First-principles data

With harmonic transition-state theory on r2SCAN+rVV10//rev-vdW-DF2, we obtain for the reaction Ni(CH2CHCH2)(Cp)* → Ni(CH2CHCH)(Cp)* + H* on Ni/Si-terminated NiSi(111) precovered with 2.6 N(CH3)2 per nm² (1.16 nm² cell) (remark: the same calculation in rev-vdW-DF2 missed its lab check on clean surfaces' barriers; the layer rearranges into a higher form than its reference, and a lower one may exist; the barrier may be too low, as DFT didn't follow the whole path; may be too fast, as any rise to the separated fragments isn't counted) a log₁₀ of the forward rate constant kf (s⁻¹) at 200 °C of 1.0, a log₁₀ of the forward rate constant kf (s⁻¹) at 300 °C of 3.1 and a log₁₀ of the forward rate constant kf (s⁻¹) at 400 °C of 4.7.

With harmonic transition-state theory on r2SCAN+rVV10//rev-vdW-DF2, we obtain for the elementary step NH2(ads) + O(ads) → NH(ads) + OH(ads) on the Al-terminated (10-11) surface of Ni2Al3 (remark: the same calculation in rev-vdW-DF2 missed its lab check on barriers) a log10(kf/s⁻¹) at 200 °C, per site at unit coverages of 0.6, a log10(kf/s⁻¹) at 300 °C, per site at unit coverages of 2.7, a log10(kf/s⁻¹) at 400 °C, per site at unit coverages of 4.2 and a 300 °C reverse rate constant per site at unit coverages, log10(k/s⁻¹) of 8.6.

With harmonic transition-state theory on rev-vdW-DF2, we obtain for the dissociation step *CH3N(C)CH(O)CHN(C)CH3 → *CH3N(C)CHCHO + *CH3NC on the (0001) facet of Co (remark: this method missed its lab check on barriers) a log₁₀ of the forward rate constant kf (s⁻¹) at 200 °C of 10.2, a log₁₀ of the forward rate constant kf (s⁻¹) at 300 °C of 11.0, a log₁₀ of the forward rate constant kf (s⁻¹) at 400 °C of 11.6 and a 300 °C reverse rate constant per site at unit coverages, log10(k/s⁻¹) of 4.9.

Calculations on the reaction Ir(CH2CHCHCH2)(Cp)* → Ir(cyclo[CCHCHCHCH])(CH2CHCHCH2)* + H* on Ir(211) precovered with 7.7 CO per nm² (1.82 nm² cell) with harmonic transition-state theory on rev-vdW-DF2 (remark: this method missed its lab check on clean surfaces' barriers; may be too fast, as any rise to the separated fragments isn't counted) yield a log₁₀ of the forward rate constant kf (s⁻¹) at 200 °C of 3.5, a log₁₀ of the forward rate constant kf (s⁻¹) at 300 °C of 5.1, a log₁₀ of the forward rate constant kf (s⁻¹) at 400 °C of 6.2 and a log10 of the reactive sticking probability at 300 °C, assuming no blocking by the layer of 0.0.

Calculations on cyclo[C(O)CCHCHCHCCHCH](ads) → CHCHCCHCHCHCCO(ads) on Rh(100) with harmonic transition-state theory on optB88-vdW//rev-vdW-DF2 (remark: the same calculation in rev-vdW-DF2 missed its lab check on barriers) yield a log₁₀ of the forward rate constant kf (s⁻¹) at 200 °C of 4.6, a log₁₀ of the forward rate constant kf (s⁻¹) at 300 °C of 6.2, a log₁₀ of the forward rate constant kf (s⁻¹) at 400 °C of 7.3 and a log10 of the reverse rate constant in s⁻¹ at 300 °C of -4.5.

Calculations on the reaction ZrBr4* + SiH3* → ZrBr3* + SiH3Br* on Si-terminated ZrSi2(021) (axes c < a < b) with harmonic transition-state theory on optB88-vdW//rev-vdW-DF2 (remark: the same calculation in rev-vdW-DF2 missed its lab check on barriers; the saddle is only one stage's, and another may be higher; a lower path, on which other bonds change too, may exist; the barrier may be too low, as DFT didn't follow the whole path; DFT didn't follow the whole path) yield a log10(kf/s⁻¹) at 200 °C, per site at unit coverages of -3.0, a log10(kf/s⁻¹) at 300 °C, per site at unit coverages of -0.2, a log10(kf/s⁻¹) at 400 °C, per site at unit coverages of 1.8 and a 300 °C reverse rate constant per site at unit coverages, log10(k/s⁻¹) of 6.5.

Calculations on decomposition of adsorbed Ru(C2H4)Cl(CO)3 to adsorbed RuCl(CO)3 and adsorbed C2H4 on Al/Ru-terminated RuAl(110) with harmonic transition-state theory on r2SCAN+rVV10//rev-vdW-DF2 (remark: the same calculation in rev-vdW-DF2 missed its lab check on barriers; a ligand is bound by another atom than usual; no saddle was found on the path; the slab's lower magnetic state isn't used) yield a log₁₀ of the forward rate constant kf (s⁻¹) at 200 °C of 3.7, a log₁₀ of the forward rate constant kf (s⁻¹) at 300 °C of 6.1 and a log₁₀ of the forward rate constant kf (s⁻¹) at 400 °C of 7.8.

Calculations on bond scission in CH3CH2CH2CH3* yielding CH3CH2CH2CH2* + H* on Si-terminated TiSi(210) (axes chosen so that b < c < a) with harmonic transition-state theory on r2SCAN+rVV10//rev-vdW-DF2 (remark: the same calculation in rev-vdW-DF2 missed its lab check on barriers) yield a log₁₀ of the forward rate constant kf (s⁻¹) at 200 °C of 1.5, a log₁₀ of the forward rate constant kf (s⁻¹) at 300 °C of 3.4, a log₁₀ of the forward rate constant kf (s⁻¹) at 400 °C of 4.7, a 300 °C reverse rate constant per site at unit coverages, log10(k/s⁻¹) of 7.2 and a base-10 logarithm of the reactive sticking coefficient at 300 °C of -8.3.

With harmonic transition-state theory on RPBE//rev-vdW-DF2, we obtain for the reaction TiCl2* → TiCl* + Cl* on Si/Ti-terminated Ti5Si3(0001) (remark: the program warned about an electronic state) a log₁₀ of the forward rate constant kf (s⁻¹) at 200 °C of 8.7, a log₁₀ of the forward rate constant kf (s⁻¹) at 300 °C of 9.4, a log₁₀ of the forward rate constant kf (s⁻¹) at 400 °C of 9.8 and a 300 °C reverse rate constant per site at unit coverages, log10(k/s⁻¹) of 6.6.

Calculations on the decomposition of adsorbed cyclo[C(CH3)(SiI)CHCHCHCH] into the adsorbates cyclo[C(CH3)(Si)CHCHCHCH] and I on ScSi(010) terminated by Sc and Si (unit cell with c < a < b) with harmonic transition-state theory on RPBE//rev-vdW-DF2 yield a log₁₀ of the forward rate constant kf (s⁻¹) at 200 °C of 12.8, a log₁₀ of the forward rate constant kf (s⁻¹) at 300 °C of 12.8, a log₁₀ of the forward rate constant kf (s⁻¹) at 400 °C of 12.7 and a 300 °C reverse rate constant per site at unit coverages, log10(k/s⁻¹) of -11.9.

With harmonic transition-state theory on rev-vdW-DF2, we obtain for decomposition of adsorbed cyclic CH2CH2CHCHCH2CHCHCH into adsorbed cyclic CH2CHCHCH2CHCHCHCH plus adsorbed H on θ-CuAl2(101) with Al/Cu termination (remark: this method missed its lab check on barriers) a log₁₀ of the forward rate constant kf (s⁻¹) at 200 °C of 2.9, a log₁₀ of the forward rate constant kf (s⁻¹) at 300 °C of 4.8 and a log₁₀ of the forward rate constant kf (s⁻¹) at 400 °C of 6.1.

Calculations on the reaction Cu(hfac)* → Cu(CF3C(O)CC(CF3)O)* + H* on Al/Cu-terminated η2-CuAl(001) (axes b < c < a) (hfac: hexafluoroacetylacetonate) with harmonic transition-state theory on optB88-vdW//rev-vdW-DF2 (remark: the same calculation in rev-vdW-DF2 missed its lab check on barriers; the barrier may be too low, as DFT didn't follow the whole path; a much lower path may exist) yield a log₁₀ of the forward rate constant kf (s⁻¹) at 200 °C of -3.5, a log₁₀ of the forward rate constant kf (s⁻¹) at 300 °C of -0.5, a log₁₀ of the forward rate constant kf (s⁻¹) at 400 °C of 1.7 and a 300 °C reverse rate constant per site at unit coverages, log10(k/s⁻¹) of 5.9.

Calculations on the reaction ZnF2* → ZnF* + F* on Pt(111) with harmonic transition-state theory on optB88-vdW//rev-vdW-DF2 (remark: the same calculation in rev-vdW-DF2 missed its lab check on barriers) yield a log₁₀ of the forward rate constant kf (s⁻¹) at 200 °C of 8.9, a log₁₀ of the forward rate constant kf (s⁻¹) at 300 °C of 9.5, a log₁₀ of the forward rate constant kf (s⁻¹) at 400 °C of 9.9, a 300 °C reverse rate constant per site at unit coverages, log10(k/s⁻¹) of 11.1 and a base-10 logarithm of the reactive sticking coefficient at 300 °C of 0.0.

With harmonic transition-state theory on optB88-vdW//rev-vdW-DF2, we obtain for the reaction MoCp2Cl2* → MoCpCl2* + (Cp)* on Mo(110) precovered with 5.7 CH3 per nm² (1.75 nm² cell) (remark: the same calculation in rev-vdW-DF2 missed its lab check on clean surfaces' barriers; an adsorbed state may be short-lived; no saddle, and the path may rise further; may be too fast, as any rise to the separated fragments isn't counted) a log₁₀ of the forward rate constant kf (s⁻¹) at 200 °C of 7.0, a log₁₀ of the forward rate constant kf (s⁻¹) at 300 °C of 8.1 and a log₁₀ of the forward rate constant kf (s⁻¹) at 400 °C of 9.0.

Calculations on the reaction SiN(CH2CH(CH3)(O))(CH3)2* → dmap* + Si* on Ni(111) (dmap: 1-dimethylamino-2-propoxide) with harmonic transition-state theory on RPBE//rev-vdW-DF2 yield a log₁₀ of the forward rate constant kf (s⁻¹) at 200 °C of 11.9, a log₁₀ of the forward rate constant kf (s⁻¹) at 300 °C of 12.2, a log₁₀ of the forward rate constant kf (s⁻¹) at 400 °C of 12.4 and a 300 °C reverse rate constant per site at unit coverages, log10(k/s⁻¹) of 11.0.

Calculations on AlI3* dissociation into AlI2* and I* on Al-terminated Al3Ta(110) with 17.9 preadsorbed Ta atoms per nm² (1.4 nm² cell) with harmonic transition-state theory on rev-vdW-DF2 (remark: this method missed its lab check on clean surfaces' barriers; an adsorbed state may be short-lived; it may split as it lands; may be too fast, as any rise to the separated fragments isn't counted; further bonds break past the saddle) yield a log₁₀ of the forward rate constant kf (s⁻¹) at 200 °C of 12.0, a log₁₀ of the forward rate constant kf (s⁻¹) at 300 °C of 12.1 and a log₁₀ of the forward rate constant kf (s⁻¹) at 400 °C of 12.1.

Calculations on MoBr4* dissociation into MoBr3* and Br* on the Si-terminated (112) surface of tetragonal MoSi2 with 5.6 preadsorbed I atoms per nm² (1.24 nm² cell) with harmonic transition-state theory on RPBE//rev-vdW-DF2 (remark: the surface itself rearranges; the layer rearranges into a higher form than its reference, and a lower one may exist; the search may have missed a lower arrangement of the layer; may be too fast, as any rise to the separated fragments isn't counted; the reactant is unbound in this method, so this means little) yield a log₁₀ of the forward rate constant kf (s⁻¹) at 200 °C of 2.5, a log₁₀ of the forward rate constant kf (s⁻¹) at 300 °C of 4.2 and a log₁₀ of the forward rate constant kf (s⁻¹) at 400 °C of 5.4.

Calculations on the reaction Ru(EtCp)2* → Ru(EtCp)* + (EtCp)* on Ru(10-15) precovered with 5.9 NH per nm² (1.69 nm² cell) with harmonic transition-state theory on rev-vdW-DF2 (remark: this method missed its lab check on clean surfaces' barriers; the layer rearranges into a higher form than its reference, and a lower one may exist; an adsorbate's ring lies on the surface, and has nearly left its metal; an adsorbed state may be short-lived; the barrier may be too high, as the path starts above the reactants' lowest state; the search may have missed a lower arrangement of the layer; may be too fast, as any rise to the separated fragments isn't counted) yield a log₁₀ of the forward rate constant kf (s⁻¹) at 200 °C of 7.2, a log₁₀ of the forward rate constant kf (s⁻¹) at 300 °C of 8.1 and a log₁₀ of the forward rate constant kf (s⁻¹) at 400 °C of 8.8.

Calculations on the reaction HfCpCl3* → HfCpCl2* + Cl* on Hf/N-terminated HfN(100) with harmonic transition-state theory on r2SCAN+rVV10//rev-vdW-DF2 (remark: the same calculation in rev-vdW-DF2 missed its lab check on barriers) yield a log₁₀ of the forward rate constant kf (s⁻¹) at 200 °C of 9.3, a log₁₀ of the forward rate constant kf (s⁻¹) at 300 °C of 9.9, a log₁₀ of the forward rate constant kf (s⁻¹) at 400 °C of 10.3, a 300 °C reverse rate constant per site at unit coverages, log10(k/s⁻¹) of 7.8 and a base-10 logarithm of the reactive sticking coefficient at 300 °C of 0.0.

With harmonic transition-state theory on RPBE//rev-vdW-DF2, we obtain for the breakup of adsorbed SiH3N(C(CH3)(NCH(CH3)2))(CH(CH3)2) into surface-bound iPr-amd and SiH3 fragments on the Ni-terminated δ-Ni2Si(100) slab (bulk axes b < a < c) (iPr-amd: N,N'-diisopropylacetamidinate) (remark: a lower, chelated state may have been missed; it probably has a faster way to split) a log₁₀ of the forward rate constant kf (s⁻¹) at 200 °C of -0.4, a log₁₀ of the forward rate constant kf (s⁻¹) at 300 °C of 1.8 and a log₁₀ of the forward rate constant kf (s⁻¹) at 400 °C of 3.4.

Calculations on the reaction CpZrCl3* + AlH2* → CpZrCl2* + AlH2Cl* on the Al-terminated ZrAl3(110) surface (D0_23 structure) with harmonic transition-state theory on r2SCAN+rVV10//rev-vdW-DF2 (remark: the same calculation in rev-vdW-DF2 missed its lab check on barriers; the barrier may be too low, as DFT didn't follow the whole path) yield a log10(kf/s⁻¹) at 200 °C, per site at unit coverages of 9.1, a log10(kf/s⁻¹) at 300 °C, per site at unit coverages of 9.7, a log10(kf/s⁻¹) at 400 °C, per site at unit coverages of 10.1 and a 300 °C reverse rate constant per site at unit coverages, log10(k/s⁻¹) of 3.5.

With harmonic transition-state theory on r2SCAN+rVV10//rev-vdW-DF2, we obtain for the reaction CO* → C* + O* on Si-terminated tetragonal WSi2(112) precovered with 9.6 CO per nm² (1.24 nm² cell) (remark: the same calculation in rev-vdW-DF2 missed its lab check on clean surfaces' barriers; the surface itself rearranges; an adsorbed state may be short-lived; the layer has a lower arrangement that the search missed; the search may have missed a lower arrangement of the layer; may include a further rebuilding of the surface; the layer is metastable) a log₁₀ of the forward rate constant kf (s⁻¹) at 200 °C of 2.7, a log₁₀ of the forward rate constant kf (s⁻¹) at 300 °C of 4.3 and a log₁₀ of the forward rate constant kf (s⁻¹) at 400 °C of 5.5.

With harmonic transition-state theory on RPBE//rev-vdW-DF2, we obtain for the reaction cyclo[C(CH3)CH2CH2CH2CH2]* → cyclo[C(CH3)CH2CH2CH2CH]* + H* on Si-terminated HfSi(210) (axes b < c < a) a log₁₀ of the forward rate constant kf (s⁻¹) at 200 °C of 9.6, a log₁₀ of the forward rate constant kf (s⁻¹) at 300 °C of 10.3, a log₁₀ of the forward rate constant kf (s⁻¹) at 400 °C of 10.8 and a 300 °C reverse rate constant per site at unit coverages, log10(k/s⁻¹) of 7.2.

Calculations on the surface reaction Si2Cl6(ads) → 2 SiCl3(ads) on Si-terminated TaSi2(10-12) with 6.5 CH3 per nm² coadsorbed (1.53 nm² cell) with harmonic transition-state theory on optB88-vdW//rev-vdW-DF2 (remark: the same calculation in rev-vdW-DF2 missed its lab check on clean surfaces' barriers; the surface itself rearranges; the barrier may be too low, as DFT didn't follow the whole path; may be too fast, as any rise to the separated fragments isn't counted) yield a log₁₀ of the forward rate constant kf (s⁻¹) at 200 °C of -5.0, a log₁₀ of the forward rate constant kf (s⁻¹) at 300 °C of -1.6, a log₁₀ of the forward rate constant kf (s⁻¹) at 400 °C of 0.8 and a log10 of the reactive sticking probability at 300 °C, assuming no blocking by the layer of -13.0.

With harmonic transition-state theory on RPBE//rev-vdW-DF2, we obtain for the reaction SiH2Cl2* → SiH2Cl* + Cl* on Ru/Si-terminated CsCl-type RuSi(110) precovered with 6.2 CO per nm² (0.97 nm² cell) (remark: the reactant is unbound in this method, so this means little) a log₁₀ of the forward rate constant kf (s⁻¹) at 200 °C of 1.8, a log₁₀ of the forward rate constant kf (s⁻¹) at 300 °C of 3.7 and a log₁₀ of the forward rate constant kf (s⁻¹) at 400 °C of 5.0.

Calculations on the reaction RhF6* → RhF5* + F* on Al/Rh-terminated RhAl(110) precovered with 4.0 C2H5 per nm² (1.01 nm² cell) with harmonic transition-state theory on rev-vdW-DF2 (remark: this method missed its lab check on clean surfaces' barriers; the layer rearranges into a higher form than its reference, and a lower one may exist; an adsorbed state may be short-lived; it may split as it lands; may be too fast, as any rise to the separated fragments isn't counted) yield a log₁₀ of the forward rate constant kf (s⁻¹) at 200 °C of 12.9, a log₁₀ of the forward rate constant kf (s⁻¹) at 300 °C of 12.9 and a log₁₀ of the forward rate constant kf (s⁻¹) at 400 °C of 12.9.

With harmonic transition-state theory on rev-vdW-DF2, we obtain for the fragmentation of surface-bound SiH3N(CH3)2 into N(CH3)2 and SiH3 adsorbates on Si-terminated CoSi2(111) after preadsorption of 9.0 × 10¹⁴ Cl atoms/cm² (1.12 nm² cell) (remark: this method missed its lab check on clean surfaces' barriers; the surface itself rearranges; the layer rearranges into a higher form than its reference, and a lower one may exist; may include a further rebuilding of the surface; a lower path may have been missed; no saddle, and the path may rise further; may be too fast, as any rise to the separated fragments isn't counted) a log₁₀ of the forward rate constant kf (s⁻¹) at 200 °C of -15.2, a log₁₀ of the forward rate constant kf (s⁻¹) at 300 °C of -10.3, a log₁₀ of the forward rate constant kf (s⁻¹) at 400 °C of -6.8 and a log10 of the reactive sticking probability at 300 °C, assuming no blocking by the layer of -23.1.

With harmonic transition-state theory on r2SCAN+rVV10//rev-vdW-DF2, we obtain for the reaction H2* + Cl* → HCl* + H* on Al/Co-terminated CoAl(110) precovered with 7.7 Cl per nm² (0.91 nm² cell) (remark: the same calculation in rev-vdW-DF2 missed its lab check on clean surfaces' barriers; it may split as it lands; the energy of spin polarization is rev-vdW-DF2's; DFT didn't follow the whole path; the slab's lower magnetic state isn't used) a log10(kf/s⁻¹) at 200 °C, per site at unit coverages of 2.4, a log10(kf/s⁻¹) at 300 °C, per site at unit coverages of 3.7 and a log10(kf/s⁻¹) at 400 °C, per site at unit coverages of 4.6.

Calculations on MoF5* dissociation into MoF4* and F* on Si-terminated Mo3Si(110) with 14.8 preadsorbed H atoms per nm² (1.35 nm² cell) with harmonic transition-state theory on optB88-vdW//rev-vdW-DF2 (remark: the same calculation in rev-vdW-DF2 missed its lab check on clean surfaces' barriers; the layer rearranges into a higher form than its reference, and a lower one may exist; it may split as it lands; may be too fast, as any rise to the separated fragments isn't counted; further bonds break past the saddle) yield a log₁₀ of the forward rate constant kf (s⁻¹) at 200 °C of 8.3, a log₁₀ of the forward rate constant kf (s⁻¹) at 300 °C of 9.2 and a log₁₀ of the forward rate constant kf (s⁻¹) at 400 °C of 9.8.

Calculations on the reaction Si2H6* + Cl* → SiH3SiH2* + HCl* on Si-terminated MnP-type RhSi(011) (axes b < a < c) precovered with 8.8 Cl per nm² (1.58 nm² cell) with harmonic transition-state theory on rev-vdW-DF2 (remark: this method missed its lab check on clean surfaces' barriers; an adsorbed state may be short-lived; a lower minimum lies just before the saddle; DFT didn't follow the whole path) yield a log10(kf/s⁻¹) at 200 °C, per site at unit coverages of 4.5, a log10(kf/s⁻¹) at 300 °C, per site at unit coverages of 5.5 and a log10(kf/s⁻¹) at 400 °C, per site at unit coverages of 6.3.

Calculations on the reaction Ti(N(CH3)2)2Cl2* → Ti(N(CH3)2)2Cl* + Cl* on Si-terminated C54-TiSi2(111) precovered with 17.6 Ti per nm² (1.36 nm² cell) with harmonic transition-state theory on rev-vdW-DF2 (remark: this method missed its lab check on clean surfaces' barriers; the program warned about an electronic state; an adsorbed state may be short-lived; it may split as it lands; may be too fast, as any rise to the separated fragments isn't counted) yield a log₁₀ of the forward rate constant kf (s⁻¹) at 200 °C of 11.0, a log₁₀ of the forward rate constant kf (s⁻¹) at 300 °C of 11.5 and a log₁₀ of the forward rate constant kf (s⁻¹) at 400 °C of 11.8.

With harmonic transition-state theory on r2SCAN+rVV10//rev-vdW-DF2, we obtain for the reaction SiCl4* → SiCl3* + Cl* on Si-terminated IrSi(011) (axes b < a < c) precovered with 7.6 Cl per nm² (1.57 nm² cell) (remark: the same calculation in rev-vdW-DF2 missed its lab check on clean surfaces' barriers; the barrier may be too high, as the path starts above the reactants' lowest state; the layer rearranges into a higher form than its reference, and a lower one may exist; may be too fast, as any rise to the separated fragments isn't counted) a log₁₀ of the forward rate constant kf (s⁻¹) at 200 °C of -18.8, a log₁₀ of the forward rate constant kf (s⁻¹) at 300 °C of -13.4, a log₁₀ of the forward rate constant kf (s⁻¹) at 400 °C of -9.7 and a log10 of the reactive sticking probability at 300 °C, assuming no blocking by the layer of -26.4.